Calculated properties

We ran rev-vdW-DF2//r²SCAN+rVV10 on the reaction O-H* + MoCl5 → O-MoCl4* + HCl at a full inhibitor layer of (3-aminopropyl)triethoxysilane (bound by APTES + H* → SiC7H18NO2* + C2H6O; 1.4 per nm²), less one molecule per cell, on amorphous SiO2 surface with an OH density of 4.1 nm⁻² (1.45 nm² supercell) (remark: not checked against measurements; an unconfirmed saddle; one patch of a glass that a learned potential made; the slab has a lower form) and found that its transition-state level, with the zero of energy at the separated reactants is -0.23 eV, its surface reaction barrier starting from the adsorbed state is 1.03 eV and its shift of the transition-state energy by the inhibitor, inhibited less uninhibited surface, each at its best site is 0.08 eV.
When the reaction Ru(EtCp)2 → C14H17Ru* + H* (by C-H scission; Ru(EtCp)2 = bis(ethylcyclopentadienyl)ruthenium) at a full inhibitor layer of methanethiol (bound by MeSH → CH3S* + ½ H2; 6.3 per nm²) on bare Ru(0001) (1.57 nm² cell) is calculated with optB88-vdW//r²SCAN+rVV10 (remark: not checked against measurements; a spectator ligand has slipped on or left its metal; the inhibitors move aside, over an unknown barrier), the transition-state level, with the zero of energy at the separated reactants is 2.97 eV, the surface reaction barrier starting from the adsorbed state is 3.65 eV, the shift of the transition-state energy by the inhibitor, inhibited less uninhibited surface, each at its best site is 4.64 eV and the E(adsorbed products) − E(separated reactants) is 2.71 eV.
We ran HSE06-D3(BJ)//r²SCAN+rVV10 on the reaction [C2H2N3]* + Ru(tmm)(CO)3 → [C2H2N3]Ru(tmm)(CO)2* + CO (Ru(tmm)(CO)3 = tricarbonyl(trimethylenemethane)ruthenium) at a full inhibitor layer of 1,2,4-triazole (bound by triazole + NH2* → C2H2N3* + NH3; 3.4 per nm²), less one molecule per cell, on amorphous Si3N4 with 4.3 NH2 and 4.3 NH per nm² (1.16 nm² cell) (remark: not checked against measurements; from a constrained structure, not a true saddle; its edge-sharing tetrahedra may be unusually reactive; one patch of a glass that a learned potential made; the slab has a lower form) and found that its transition-state level, with the zero of energy at the separated reactants is 0.34 eV and its surface reaction barrier starting from the adsorbed state is 1.14 eV.
When the reaction O-H* + Mo(PhEt)2 → O-Mo(PhEt)(PhEt·H)* (Mo(PhEt)2 = bis(ethylbenzene)molybdenum) at a full inhibitor layer of (dimethylamino)trimethylsilane (bound by SiMe3(NMe2) + H* → SiC3H9* + C2H7N; 2.7 per nm²), less one molecule per cell, on amorphous Al2O3 surface with an OH density of 7.2 nm⁻² (1.11 nm² supercell) is calculated with HSE06-D3(BJ)//r²SCAN+rVV10 (remark: not checked against measurements; one patch of a glass that a learned potential made; the slab has a lower form), the transition-state level, with the zero of energy at the separated reactants is 0.93 eV, the shift of the transition-state energy by the inhibitor, inhibited less uninhibited surface, each at its best site is 0.57 eV and the E(adsorbed products) − E(separated reactants) is 0.28 eV.